When the etch step (*O)SiF3 + H(g) → *OH + SiF3(g) (H• breaking the last Si-O back bond, from the O side; once the site has reacted with 2 HF) on (101) face of low cristobalite (SiO2) bearing 4.9 F atoms per nm² (1.63 nm² slab model) is calculated with r2SCAN+rVV10 (remark: charges from the smooth valence density), the transition-state Bader charge q of the reacting silicon atom is 2.97 e, the transition-state Bader charge q of the reacting oxygen atom is -1.39 e and the transition-state Bader charge q of the reacting hydrogen atom is 0.11 e.